Calculated properties

Compound; System; Theory; Remark; Minimum segregation energy over all sites, relative to an interstitial site in bulk Mo (negative if bound) [eV]
H-doped Mo(110)/bilayer graphene coincidence interface; 1 solute atom/1.12 nm², supercell matching 16:22 surface cells, rotation θ = 6.2°, ε(graphene) = -0.1%, -2.6%; RPBE+D4; "not checked against measurements; an idealized interface, with no sites tried inside the graphene; its dispersion energy is unsure; its electronic state is unsure"; -0.81